crystal & symmetry & system & theory & remark & result \\
\hline
a-InGaZnO$_{4}$ (low density, 5.24 g/cc) & - & Zn atom (bonded to 4 O; 3.36 Å from the defect) at an O vacancy holding one H (charge -1; as H on metal; the missing O was bonded to 1 In, 1 Ga and 1 Zn; nearest metals Zn at 1.5 Å, Ga at 1.9 Å, In at 2.2 Å, Zn at 2.7 Å and In at 3.1 Å) & r²SCAN & not checked against measurements; a learned potential made the glass; metals trap two of the electrons, and in HSE06 such forms are almost never as stable as charge +1; without the cell's charged background, about 0.2 eV higher per unit of positive charge; with the core hole its sign may differ & initial-state Zn 1s binding-energy shift (relative to its element's mean in the defect-free film) 0.03 eV; initial-state Zn 1s binding-energy shift (relative to the same atom without the defect) -0.07 eV \\
the Σ9 (114)[1-10] symmetric tilt grain boundary in bcc W & - & pulled along its normal at 0 K with the lateral lattice held, 34-site bicrystal 4.5 Å across at its narrowest with boundaries 13 Å apart, 450 eV cutoff, strain counted from the clean bicrystal's length & r²SCAN & - & distance between the W-W neighbours that the load stretches most (at 0% strain) 3.18 Å; radius of the largest void, to the nearest nucleus (at 0% strain) 2.2 Å \\
Al(acac) adsorbed on Al/Ir-terminated IrAl(110) & - & acac: acetylacetonate & r2SCAN+rVV10//rev-vdW-DF2 & the same calculation in rev-vdW-DF2 missed its lab check & formation energy (against Al(s), CH4(g), H2O(g) and H2(g)) 1.95 eV \\
β-Si3N4(0001) with 6.0 F and 6.0 NH per nm² & - & etch step (*N)2(*NH)SiF + HF(g) → (*N)2SiF2···*NH2 (HF adding across the Si-N back bond (to *NH)), 1.50 nm² cell & HSE06-D3(BJ)//r2SCAN+rVV10 with a ωB97M-V cluster correction & not checked against measurements & adsorption energy before reaction (negative if bound) -0.19 eV; reaction energy (from the separated reactants to the product) 0.28 eV \\
α-cristobalite SiO2(101) with 4.9 single silanols per nm² & - & surface Si atom (bonded to 3 O, and to C of the adsorbate; 1.4 Å below the adsorbate-free surface's top heavy atom) beside reacted CF2 (turned into CHF2O (with OH from the slab, on Si)), coverage 0.61 per nm² & HSE06 ΔSCF on r2SCAN+rVV10 geometries & its lab check passed, but had no case like this; other products may be lower & core-level Si 2p3/2 binding energy (from the vacuum level of the adsorbate-free surface, calibrated to one measured line) 108.40 eV; core-level Si 2p3/2 binding-energy shift (relative to the substrate's own line) -0.29 eV \\
OH-terminated amorphous Al$_{2}$O$_{3}$ (7.2 OH nm⁻²) & - & reaction Hf(NEtMe)4 → Hf(NEtMe)3* + NEtMe* (Hf(NEtMe)4 = tetrakis(ethylmethylamido)hafnium), 2.22 nm² surface unit cell, gas-phase pressure of 10 Pa & transition-state theory on HSE06-D3(BJ)//r2SCAN+rVV10 & r2SCAN+rVV10 missed its lab check on sticking probabilities; includes a surface proton's move; one patch of a glass that a learned potential made; the product can fall back, so it assumes a further step that takes 1 s; the slab has a lower form; with estimated vibrations & log10 of the net rate per site in s⁻¹, ignoring competing reactions (150 °C) -2.0; log10 of the net rate per site in s⁻¹, ignoring competing reactions (250 °C) -4.9; log10 of the net rate per site in s⁻¹, ignoring competing reactions (350 °C) -7.0; log10 of the net rate per site in s⁻¹, ignoring competing reactions (450 °C) -8.5 \\
amorphous HfO$_{2}$ with a surface OH density of 6.7 nm⁻² & - & C atom (bonded to O and 2 C; one of 2 alike) of intact adsorbed acetylacetone (enol), θ = 0.84 nm⁻² & PBEsol ΔSCF on r2SCAN+rVV10 geometries & not checked against measurements; one small patch, and a learned potential made the glass; less sure, as electrons probably drifted into a level that the hole pulls down & core-level C 1s binding-energy shift (relative to C bonded to O and 2 C in gaseous Hacac, 1.25, 1.43 and 1.50 Å from its heavy neighbours) -0.72 eV \\
layered hexagonal Al$_{0.75}$Sc$_{0.25}$N (layers constrained to be planar) co-doped with 2.08% Zn on the cation sublattice and 2.08% O on the anion sublattice & - & cell and ions relaxed to zero stress, single Al$_{35}$Sc$_{12}$ZnN$_{47}$O SQS cell & GGA-PBEsol & not checked against measurements & energy relative to the wurtzite phase 85.2 meV per formula unit \\
bare Ru(0001) surface & - & reaction Ru(dmbd)(CO)3 → Ru(dmbd)(CO)3* (between the inhibitors; Ru(dmbd)(CO)3 = tricarbonyl(2,3-dimethylbutadiene)ruthenium) at a full inhibitor layer of pyridine (bound by pyridine → pyridine*; 2.5 per nm²), supercell area of 1.57 nm² & rev-vdW-DF2//r2SCAN+rVV10 & not checked against measurements; the inhibitors move aside, over an unknown barrier; the top may be a constrained point on the way into the layer & transition-state energy (relative to the separated reactants) 1.19 eV; activation barrier (from the adsorbed state) 1.80 eV \\
Co & Fm-3m & unsupported (100) film with a thickness of 0.69 nm, made, [001] transport, 4 ML slab, 300 K & r2SCAN on rescaled PBEsol geometries & not checked against measurements; a lower magnetic state may have been missed & ballistic conductance per width 11.7 G₀/nm; ballistic conductance per cross-sectional area 1.29 ×10¹⁵ S/m²; ratio to the bulk's ballistic conductance per area 1.02; ratio to the bulk's conductivity (at the same constant relaxation time) 0.987; share of the ballistic conductance in the majority spin channel 45 % \\
surface reaction HCOOH_ads → HCOO_ads + H_ads on Mo(110) with 6.2 × 10¹⁴ cm⁻² of preadsorbed O & - & A = 1.12 nm² & harmonic transition-state theory on r2SCAN+rVV10//rev-vdW-DF2 & the same calculation in rev-vdW-DF2 missed its lab check on clean surfaces' barriers; the layer rearranges into a higher form than its reference, and a lower one may exist; the barrier may be too high, as the path starts above the reactants' lowest state & log10 of the forward rate constant in s⁻¹ (200 °C) 9.5; log10 of the forward rate constant in s⁻¹ (300 °C) 10.4; log10 of the forward rate constant in s⁻¹ (400 °C) 11.0 \\
gaseous MoCl3(PMe3)⁻ & - & quintet, anion of: trichloro(trimethylphosphine)molybdenum & PBE0-D3(BJ)//ωB97X-D3(BJ) & - & electronic energy of the singlet relative to the quintet 0.61 eV; electronic energy of the triplet relative to the quintet 0.66 eV \\